rock salt YAs (001) surface (space group Fm-3m), 11.7 Å slab by PBE -> mean nearest-neighbor separation 2.868 angstrom, extent of the slab's atomic coordinates along the surface normal 8.879 angstrom, minimum interatomic distance 2.824 angstrom
SnSi2Ge3 (space group Imm2), (010) surface, 18.2 Å film, hydrogen-capped by PBEsol -> electron affinity (EA) 3.71 eV
2H-SiC (space group P63mc), P substituting for Si, 1 in 18 by r²SCAN (remark: doubtful: it includes the strain energy of another functional's geometry) -> substitution energy E_sub 2.72 eV
PbSnSSe (space group R3m) by r²SCAN -> calculated maximum bandgap in the neighbourhood of the Fermi energy 0.340 eV, calculated HOMO-LUMO energy gap ΔE_HL 0.340 eV
ZrTe2 (space group P-3m1), nanosheet, 4L by r²SCAN -> density of states N(E) averaged over approximately E_F ± 0.2 eV 0.272 states/eV per atom
NbWSe4 (space group P-6m2) by PBE+D3(BJ) -> unit-cell parameter a 3.348 angstrom, lattice parameter c 12.65 angstrom
GeSb2SeTe3 (space group R3m), nanosheet, 1 ML by r²SCAN+rVV10 (remark: doubtful) -> ionization potential 6.00 eV
LaFeSi (100) surface (space group P4/nmm), 4.0 Å slab by PBEsol -> density of states N(E) averaged over approximately E_F ± 0.2 eV 0.448 states/eV per atom, spin polarisation of the electronic states near the Fermi level -42.62 %, maximum site-projected spin moment 1.193 Bohr magnetons
zinc-blende CdSe (space group F-43m), (110) surface, 6.5 Å film by PBE+D4 -> electron affinity (EA) 4.13 eV [observed: CdSe (hexagonal, P63mc): electron affinity = 4.95 eV]
chalcopyrite CuInSe2, neutral In_i defect, pure-element reservoirs, 32-atom supercell by MACE-MPA-0 (machine-learned potential) -> E_form 2.21 eV
PtHgPb4 (space group I422), (100) surface, 7.6 Å film by PBE -> density of states N(E) averaged over approximately E_F ± 0.2 eV 0.514 states/eV per atom
SrNb3O6 (space group R3m), Ba_Sr defect, 1 out of 7 by PBE (remark: doubtful: it includes the strain energy of another functional's geometry) -> substitution energy E_sub 0.11 eV
Na2TaNbO6 (space group R3), neutral V_O defect (site 2 of 2), 40 atoms per supercell by PBEsol (remark: doubtful: the moment doesn't fit the electron count, so bands are partly filled on this k-mesh) -> total spin magnetic moment of the cell 1.111 Bohr magnetons, maximum site-projected spin moment 0.285 Bohr magnetons
InGaSSe (space group R3m), nanosheet, 3L by HSE06@PBE (remark: doubtful) -> ionization potential 6.11 eV
SnSiO4 (space group Cmmm) by LAK (remark: doubtful: it includes the strain energy of another functional's geometry) -> formation energy from the elements -2.30 eV per atom
Ga4As3P (space group P-43m), S substituting for P, 1 in 4 by SCAN (remark: doubtful: it includes the strain energy of another functional's geometry) -> substitution energy E_sub 0.61 eV
SnGeSTe (11-20) surface (space group R3m), 4.1 Å slab by PBEsol -> mean nearest-neighbor separation 2.559 angstrom, extent of the slab's atomic coordinates along the surface normal 2.034 angstrom, minimum interatomic distance 2.412 angstrom
ScTaS6 (space group Pm), neutral V_Sc defect, pure-element reservoirs, 32-atom supercell by LDA (remark: doubtful: it includes the strain energy of another functional's geometry) -> E_form 7.03 eV
Hf2GeSiO8 (space group I-4), neutral O_i defect, pure-element reservoirs, 24-atom supercell by PBE (remark: doubtful: it includes the strain energy of another functional's geometry) -> E_form 2.94 eV
WMo (010) surface (space group Cmmm), 6.7 Å slab by r²SCAN (remark: doubtful) -> density of states N(E) averaged over approximately E_F ± 0.2 eV 0.993 states/eV per atom
Au2ZnSnTe4 (space group I-42m), In substituting for Sn, 1 in 4 by optB88-vdW (remark: doubtful: it includes the strain energy of another functional's geometry) -> substitution energy E_sub -0.54 eV
delta-WN (11-20) surface (space group P-6m2), 5.7 Å slab by PBE (remark: doubtful) -> density of states N(E) averaged over approximately E_F ± 0.2 eV 0.347 states/eV per atom
cubic Laves phase HfW2 by r²SCAN+rVV10 -> density of states N(E) averaged over approximately E_F ± 0.4 eV 0.411 states/eV per atom
HfSnS4 (space group C2/m) by LDA (remark: doubtful) -> density of states N(E) averaged over approximately E_F ± 0.2 eV 0.109 states/eV per atom